DFT results

Formula & Symmetry & System & Method & Remark & Result \\
\hline
3R-indium monoselenide & - & B incorporated on the Se sublattice (B$_{\mathrm{Se}}$), Wyckoff 3a site, 3-fold coordinated by In, mean neighbour distance 2.65 Å & r²SCAN+rVV10 & - & Q$_{Bader}$(B), q = 0 -0.71 e; Q$_{Bader}$(B), q = -1 -0.74 e \\
step c-[C(CH$_3$)(SiCl)CHCHCHCH](ad) → c-[C(CH$_3$)(Si)CHCHCHCH](ad) + Cl(ad) on the Si-terminated (011) facet of PtSi (b < a < c) & - & - & r²SCAN+rVV10//rev-vdW-DF2 & not checked against measurements; the surface itself rearranges & Δ$_r$E for separately adsorbed species -0.35 eV \\
Si (silicon) & Fd$\bar{3}$m, No. 227 & interstitial Pt at the (111) extrinsic stacking fault, defect charge of 0 & HSE06 on r²SCAN geometries (VASP) & not checked against measurements & energy of segregation to the preferred site within or next to the fault (negative when segregation is favored) -0.188 eV \\
cubic BAs & F-43m & interstitial H, with the pure elements as reservoirs & HSE06 & not checked against measurements & defect formation energy at mid-gap 2.43 eV; favoured charge state with the Fermi energy at the middle of the band gap 0.00 e; energy of formation for net charge +1 with the electron chemical potential at the VBM 1.73 eV; energy of formation for net charge 0 with the electron chemical potential at the VBM 2.43 eV; energy of formation for net charge -1 with the electron chemical potential at the VBM 3.40 eV \\
α-cristobalite SiO$_2$(101) with 4.9 single Si-OH groups per nm² & - & reaction O-SiH(NMe2)2* + O → O-Si(NMe2)2* + OH (hydrogen abstraction by a radical; following O-H* + SiH(NMe2)3 → O-SiH(NMe2)2* + HNMe2; the grafted Si is bonded to one O of the surface), cell cross-section 1.63 nm² parallel to the surface & RPBE//r²SCAN+rVV10 & not checked against measurements; other bonds change too & energy change on going from the separated reactants to the separated products -0.58 eV \\
rhombohedral aluminium fluoride & - & Ta incorporated on the Al sublattice (Ta$_{\mathrm{Al}}$), each chemical potential set to the energy per atom of the pure element & HSE06 & a hybrid suits this metal reservoir poorly; not checked against measurements & defect formation energy at mid-gap 3.62 eV; favoured charge state with the Fermi energy at the middle of the band gap 1 e; energy of formation for net charge +2 with the electron chemical potential at the VBM -6.39 eV; energy of formation for net charge +1 with the electron chemical potential at the VBM -1.65 eV; energy of formation for net charge 0 with the electron chemical potential at the VBM 5.34 eV; energy of formation for net charge -1 with the electron chemical potential at the VBM 14.65 eV \\
gas-phase dissociation SeCl(OMe)⁻ → Se(OMe) + Cl⁻ & - & - & ωB97M-V//ωB97X-D3(BJ) & not checked against measurements & E$_{diss}$ at 0 K 0.74 eV \\
the gas-phase reaction Si(SiH3)(OMe)3 → Si(SiH3)(OMe)2 + OMe & - & - & ωB97M-V//PBE0-D3(BJ) & not checked against measurements & bond dissociation enthalpy at 298 K 490.1 kJ/mol; free energy change ΔG for the reaction at 298 K, 1 bar 436 kJ/mol; free energy change ΔG for the reaction at 500 K, 1 bar 398 kJ/mol; free energy change ΔG for the reaction at 700 K, 1 bar 360 kJ/mol \\
HfZrO$_4$ (HZO) & Pc, No. 7 & Ti incorporated on the Hf sublattice adjacent to a H interstitial (Ti$_{\mathrm{Hf}}$–H$_{\mathrm{i}}$), ordered phase of the alloy, minimum-energy defect configuration at each q & r2SCAN & not checked against measurements & (1+/0) donor level above the valence band 2.94 eV; pressure dependence of the (+1/0) level above E$_V$, d(E$_T$ − E$_V$)/dP 18 meV/GPa; linear pressure coefficient of E$_{CBM}$ − ε(+1/0) -5 meV/GPa \\
*MoCl$_2$ → *MoCl + *Cl on Mo(110) predosed with chlorine to 7.1 atoms nm⁻² & - & 1.12 nm² of surface per periodic cell & optB88-vdW//rev-vdW-DF2 & this method puts whole depositions too far uphill; the layer rearranges into a higher form than its reference, and a lower one may exist & Δ$_r$E for separately adsorbed species 0.09 eV \\
gas-phase S⁺ formation via e⁻ + PdS → Pd + S⁺ + 2e⁻ & - & - & B2GP-PLYP-D3(BJ)//ωB97X-D3(BJ) & not checked against measurements & reaction threshold energy from thermochemistry at 0 K 12.99 eV \\
AsGaIn≡As• near Al$_2$O$_3$ on As-terminated In$_{0.5}$Ga$_{0.5}$As(001) & - & 1.3 Å into the In0.5Ga0.5As from interface 1, the upper As-terminated (001) face of In0.5Ga0.5As against Al2O3, total charge 0, reaction: As-H + H′2 → As-H′ + HH′ & RPBE + transition-state theory with a kT/h prefactor & one path at one site in one model; not checked against measurements & log₁₀ of the forward reaction rate (s⁻¹) including zero-point energy at 125 °C -11.7; log₁₀ of the forward reaction rate (s⁻¹) including zero-point energy at 400 °C -1.4; base-10 logarithm of the reverse rate constant (s⁻¹) including zero-point energy at 125 °C -6.2; base-10 logarithm of the reverse rate constant (s⁻¹) including zero-point energy at 400 °C 1.9 \\
H$_3$PO$_4$-induced splitting of the Si–N bond in a water-solvated silicon nitride cluster (Si(NH$_2$)$_2$F-NHSiH$_3$) & - & associative pathway, 6 additional explicit waters, etchant concentration 1 mol/L & r²SCAN-D4/SMD//B3LYP-D4 & this method missed its lab check & Gibbs free energy of the third intermediate (adduct) relative to the separated reactants at 25 °C -58.9 kJ/mol; ΔG(TS4) vs. separated reactants (H transfer, 25 °C) -67.8 kJ/mol; ΔG(separated reactants → adduct Int4) at 25 °C -79.6 kJ/mol; free-energy difference at 25 °C (fifth intermediate, an adduct, minus separated reactants) -107.4 kJ/mol; TS6 Gibbs energy vs. free reactants (Si-N bond rupture, 25 °C) -77.7 kJ/mol; free energy of the product complex with respect to the isolated reactants at 25 °C -102.1 kJ/mol \\
an isolated pair of neutral Li and Ga atoms & - & lowest electronic state found, relative to the separate atoms & scalar-relativistic PBE0 & not checked against measurements & energy relative to the separated atoms at R = 1.3 Å 6.736 eV; energy relative to the separated atoms at R = 1.4 Å 4.697 eV; energy relative to the separated atoms at R = 1.5 Å 3.218 eV; energy relative to the separated atoms at R = 1.6 Å 2.145 eV; energy relative to the separated atoms at R = 1.8 Å 0.830 eV; energy relative to the separated atoms at R = 2 Å 0.001 eV \\
gas-phase dissociation NiCpH⁺ (rearranged) → NiH + Cp⁺ & - & - & ωB97M-V//ωB97X-D3(BJ) & not checked against measurements; unsure, as CCSD(T) disagrees & E$_{diss}$ at 0 K 4.07 eV \\
amorphous HfO2 with 6.7 OH per nm² & - & C atom (bonded to O and 2 C, and to O of the surface) of intact adsorbed acetone, coverage 0.84 per nm² & r²SCAN on r²SCAN+rVV10 geometries & one small patch, and a learned potential made the glass; a bond of the surface opens & Bader atomic charge q(C) in the electronic ground state 0.98 e; C Bader charge (core-hole state, incl. hole charge) -0.10 e; number of electrons gained by the adsorbate on core-hole formation from Bader analysis, which overestimates the charge transfer 0.61 \\
aqueous cleavage of the In-N bond of [In(OH)3-NH2]⁻ (a cluster model of InN in an alkali) by HF with H3O⁺ & - & 1 M pre-complexed etchant, +3 explicit H2O, new metal-ligand bond forms first & PBE0-D3(BJ)/SMD//B3LYP-D4 & this method missed its lab check; the metal has fewer neighbors than in many solids, so may react far more easily than its film; the metal may hold too few waters; ωB97M-V's barriers on metals are below measured ones & largest free energy barrier at 25 °C measured from the reactants or any preceding minimum 45.4 kJ/mol; log₁₀(k$_{TST}$/s⁻¹) per bond (25 °C, [preassociated etchant] = 1 M) 4.8 \\
one Sn atom on free-standing monolayer h-BN with a single N vacancy & - & at the transition state for passing through & r²SCAN+rVV10 & - & z − z$_{mid}$, with z$_{mid}$ the mid-plane of the sheet 0.30 Å; q$_{Bader}$(Sn) 0.92 e; Hirshfeld atomic spin moment, Sn 0.23 Bohr magnetons; total spin moment of the cell 1 Bohr magnetons; shortest Sn–N interatomic distance 2.05 Å; shortest Sn–B interatomic distance 2.06 Å \\
M-phase (P21/c) ZrO$_2$ (111) film with 5 layers of metal ions and vacuum on both sides & - & each face with 2 O exchanged for NH per 49 Å² & r²SCAN on r²SCAN+rVV10 geometries & not checked against measurements; sensitive to the arrangement of H & magnitude of the vacuum potential step across the slab 0.00 eV \\
glassy Si$_2$N$_2$O & - & reaction Si-N + HF → Si-F + H-N of one molecule with one Si-N bond, for a single 1.73 Å bond selected for its low transition-state energy, attacked Si coordinated by 3 O and 1 N, leaving N by 3 Si at 116° and 123° to that bond & PBE0-D3(BJ) on r²SCAN+rVV10 geometries & a learned potential made the glass & computed Γ-point band gap of the cell before the molecule is introduced 5.38 eV; computed Γ-point electronic gap of the cell in the initial state (molecule in place, not yet reacted) 5.48 eV \\
Cu (copper) & - & lattice vacancy (Vac$_{\mathrm{Cu}}$), ground-state configuration along the migration path & RPBE & the same calculation in PBEsol missed its lab check & triply degenerate eigenvalue of the elastic dipole tensor (> 0 for dilatation of the crystal) -3.0 eV \\
reaction IrH(PF$_3$)$_4$(g) → Ir(PF$_3$)$_4$(g) + H(g) & - & - & PBE0-D3(BJ)//ωB97X-D3(BJ) & not checked against measurements & ΔE$_{diss}$(0 K) 3.47 eV \\
wz-AlN:Mg,Hf with 16.7% Mg and 16.7% Hf as percentages of all cation sites & - & zero external stress, random alloy modelled by one Al$_{32}$Mg$_8$Hf$_8$N$_{48}$ SQS & LDA & - & κ$_⊥$ (static, perpendicular to c, fixed strain) 9.29; κ$_{33}$ (static, fixed strain) 12.61 \\
polar orthorhombic ZrO$_2$ (space group Pca2_1) with 12.5% of the cations replaced by Gd and 6.25% of the anions replaced by F & - & zero external stress, random alloy modelled by one Zr$_{28}$Gd$_4$O$_{60}$F$_4$ SQS & r²SCAN+rVV10 & not checked against measurements & isotropic aggregate bulk modulus, (K$_V$ + K$_R$)/2 203 GPa; G$_{VRH}$ 98 GPa \\
In-Ga-Zn oxide (amorphous, 1:4:1 metal atomic ratio) & - & O atom (bonded to 1 In and 2 Ga; 2.40 Å from the defect) at interstitial H (charge -1; as a hydroxyl; nearest metals Ga at 2.4 Å, Ga at 2.4 Å, Ga at 2.5 Å, In at 2.7 Å and In at 2.9 Å) & HSE06 on r²SCAN geometries & such values missed their lab check; a learned potential made the glass; metals trap two of the electrons, and in HSE06 such forms are almost never as stable as charge +1; includes a lasting rearrangement of the glass & ¹⁷O quadrupolar coupling constant C_Q 6.09 MHz \\
wurtzite AlN with In on 16.7% of the cation sites, with the dopants confined to every second basal plane & - & stress-free, Al40In8N48 cell & PBEsol & not checked against measurements & unit-cell edge length a 3.178 Å; c-axis lattice parameter 5.123 Å \\
dissociation of adsorbed Si$_3$H$_8$ into adsorbed SiH$_3$SiHSiH$_3$ and H on O-covered, Si-terminated tetragonal MoSi$_2$(112) (12.1 O nm⁻²) & - & 1.24 nm² of surface per periodic cell & RPBE//rev-vdW-DF2 & the surface itself rearranges; the layer has a lower arrangement that the search missed; may include a further rebuilding of the surface & E$_a$ of the reverse step, with the products adsorbed apart as the reference 1.24 eV \\
amorphous In-Ga-Zn oxide (In:Ga:Zn = 3:1:1) & - & In atom (bonded to 5 O at 2.07 to 2.26 Å), defect-free, quenched sample 2 & r2SCAN & such values missed their lab check, which had only other elements; a learned potential made the glass & quadrupole coupling constant C_Q of ¹¹⁵In -154 MHz; quadrupole asymmetry parameter η 0.66 \\
amorphous In-Ga-Zn oxide (In:Ga:Zn = 5:1:6) & - & 15 O atoms (those within 4 Å of the defect) at an O vacancy holding one H (charge -1; as H on metal; the missing O was bonded to 3 In; nearest metals In at 1.9 Å, In at 2.2 Å, In at 2.4 Å, In at 2.5 Å and Ga at 3.6 Å) & r2SCAN & not checked against measurements; a learned potential made the glass; it may ionize in a larger cell; metals trap two of the electrons, and in HSE06 such forms are almost never as stable as charge +1; includes a lasting rearrangement of the glass; without the cell's charged background, about 0.2 eV higher per unit of positive charge & mean initial-state ΔE$_B$(O 1s) relative to the same atoms with no defect 0.02 eV \\
the reactant complex of the gas-phase reaction CH3C(O)OH + SiF(OSiH3)3 → HF + Si(OSiH3)3(OC(O)(CH3)) & - & singlet; second reactant: a molecular model of a fluoride; surface modeled: silica & ωB97M-V//ωB97X-D3(BJ) & not checked against measurements & ΔH_298 with respect to the isolated reactants -39.4 kJ/mol \\
clean TiN(100) surface & - & reaction [C2H5O]* + MoOCl4 → Cl* + [C2H5O]MoOCl3 at a full inhibitor layer of ethanol (bound by EtOH → C2H5O* + ½ H2; 6.7 per nm²), less one molecule per cell,, cell footprint 1.78 nm² & r²SCAN+rVV10 & not checked against measurements & ΔE$_r$ for non-interacting reactants going to non-interacting products -0.19 eV \\
crystalline InGaZnO$_4$ (R3m) at a substitutional Ti doping level of 1.4×10²¹/cm³ (Zn-site fraction 11.1%) & - & crystal with separate Ga and Zn layers, neutral dopants in a periodic supercell, undoped r2SCAN lattice parameters, without SOC & r2SCAN & not checked against measurements; dopant states pin the Fermi level, so the carrier count is an estimate & mean energy of the third-lowest majority-spin Ti d level in the conduction band (above the valence band edge) 5.02 eV; bottom of the third-lowest majority-spin Ti d level in the conduction band (above the valence band edge) 4.91 eV; top of the third-lowest majority-spin Ti d level in the conduction band (above the valence band edge) 5.13 eV; filling of the third-lowest majority-spin Ti d level in the conduction band 0.0 %; share on Ti of the third-lowest majority-spin Ti d level in the conduction band 63 % \\